Calculated properties

Si dangling bond (back-bonded to two Ge and one Si) near the HfO2/SiO2/Si0.75Ge0.25(001) interface with Si0.75Ge0.25 strained to Si, 0.6 Å into the Si0.75Ge0.25 from interface 4, the lower (001) face of Si0.75Ge0.25 against SiO2, total charge 0, reaction: Si-F → bare Si + F in a nearby bond by HSE06 + transition-state theory with a kT/h prefactor (remark: one path at one site in one model; more than one step, with one saddle converged; not checked against measurements) => common logarithm of the forward rate per second at 125 °C -18.2, common logarithm of the forward rate per second at 400 °C -5.3, log₁₀ of the backward reaction rate constant, s⁻¹, at 125 °C 4.2, log₁₀ of the backward reaction rate constant, s⁻¹, at 400 °C 8.0